Computed values

zinc-blende GaN (F-43m) (+3% biaxial strain in the (110) plane) was studied in rev-vdW-DF2, where its electron effective mass m* equals 0.10 m_e. Measurements on unstrained GaN (zincblende, F-43m) find an electron mass of 0.15 m_e.

Within mBJ, GaP (R-3m, no. 166) is found to have an electron effective mass m* of 0.32 m_e. When GaP (F-43m) is measured, the electron mass is 0.34 m_e (minimum on [100] axis, liquid-helium temperature).

SrSc2TiO6 (R32, no. 155) was studied in GGA-PBEsol, where its electron effective mass m* equals 1.07 m_e.

Within PBE+D3(BJ), GaB3N3P (P3m1, no. 156) (on the lattice of AlB3N3P) is found to have an electron effective mass m* of 0.47 m_e.

Within GGA-PBEsol, BaZrO2Cl2 (P4mm, no. 99) is found to have an electron effective mass m* of 0.72 m_e.

Bi2VSbO8 (I-4, no. 82) (on the lattice of Bi2VAsO8) was studied in GGA-PBEsol, where its electron effective mass m* equals 2.23 m_e.

Within GGA-PBE, Li2HOCl (Pnma) is found to have an electron effective mass m* of 0.58 m_e.

Within r2SCAN+D3(BJ), YCl3 (R-3) (at 1 GPa) is found to have an electron effective mass m* of 1.52 m_e.

Ba2AgSb (Fm-3m) was studied in r²SCAN, where its electron effective mass m* equals 0.18 m_e.

Within r²SCAN, Cd3ZnPbSeTe4 (C222, no. 21) is found to have an electron effective mass m* of 0.20 m_e.

Sn3SiO8 (R-3) (+2.4% biaxial strain in the (0001) plane, other dimensions held) was studied in GGA-PBEsol, where its electron effective mass m* equals 0.14 m_e.

Within LAK, LaLuTaNbO8 (P2, no. 3) (+1% biaxial strain in the (010) plane) is found to have an electron effective mass m* of 2.86 m_e.

Within DFT-LDA, LiZnSb (P6_3mc, no. 186) (+2.4% uniaxial strain along [010], other dimensions held) (remark: doubtful: the gap is so narrow that the bands may be inverted) is found to have an electron effective mass m* of 0.13 m_e.

CdInAlO4 (R3m, no. 160) (+0.75% biaxial strain in the (0001) plane) was studied in DFT-LDA, where its electron effective mass m* equals 0.22 m_e.

TiSi3O8 (C2, no. 5) (at 9 GPa) was studied in GGA-PBEsol (remark: doubtful), where its electron effective mass m* equals 5.05 m_e.

Within r²SCAN, Ga2AlN3 (R3, no. 146) is found to have an electron effective mass m* of 0.24 m_e.

Within GGA-PBE, CdZnSeTe (P3m1) (+2.25% biaxial strain in the (11-20) plane) is found to have an electron effective mass m* of 0.06 m_e.

SnO2 (C222_1, no. 20) was studied in PBE+U, where its electron effective mass m* equals 0.76 m_e. Measurements on SnO2 (P42/mnm) find an electron mass of 0.3 m_e (density-of-states).

Within PBE+D3(BJ), HfZrCl8 (P2) (-1% biaxial strain in the (100) plane) (remark: doubtful) is found to have an electron effective mass m* of 5.52 m_e.

Within GLLB-SC, SnGeN2 (Ima2, no. 46) (-0.75% biaxial strain in the (001) plane) is found to have an electron effective mass m* of 0.28 m_e.

Within rVV10, Ge5Si7 (Pmm2, no. 25) (remark: doubtful) is found to have an electron effective mass m* of 0.28 m_e.

8H-ZnS (-1.6% biaxial strain in the (0001) plane) was studied in GGA-PBE, where its electron effective mass m* equals 0.17 m_e. Measurements on unstrained ZnS (phase not stated) find an electron mass of 0.28 m_e (300 K).

Within DFT-LDA, Nb2O5 (Pmm2, no. 25) is found to have an electron effective mass m* of 0.56 m_e. As measured, Nb2O5 (phase not stated) has an electron mass of 3 m_e (density-of-states).

In3Ga4AlAs8 (Pm, no. 6) (on the lattice of In3Ga4AlP8) was studied in GGA-PBE, where its electron effective mass m* equals 0.05 m_e.

WMo3Te8 (Imm2) was studied in rev-vdW-DF2 (remark: doubtful), where its electron effective mass m* equals 0.48 m_e.

Within GGA-PBEsol, kyanite (Al2SiO5) (P-1, no. 2) (+3% uniaxial strain along [001]) is found to have an electron effective mass m* of 0.40 m_e.

An atomically thin sheet of ZnHgBr4 (+1.2% biaxial strain in its plane) was studied in DFT-LDA, where its electron effective mass m* equals 0.43 m_e.

BaSr2Hf3O9 (Cmmm, no. 65) (on the lattice of BaSr2Ti3O9) was studied in WC, where its electron effective mass m* equals 0.41 m_e.

Within GGA-PBE, a sheet of Bi2BrICl4 (+1.5% biaxial strain in its plane) is found to have an electron effective mass m* of 0.73 m_e.

Ti2Si3C5 (P3m1, no. 156) was studied in GGA-PBEsol, where its electron effective mass m* equals 0.80 m_e.

Within vdW-DF2, HfZrO4 (Pmmn, no. 59) (remark: doubtful: the differences between the cells may be largely numerical noise or rounding) is found to have an electron effective mass m* of 0.99 m_e.

Within GGA-PBEsol, Zr3TiO8 (I-42m, no. 121) (-2% biaxial strain in the (110) plane) (remark: doubtful) is found to have an electron effective mass m* of 2.67 m_e.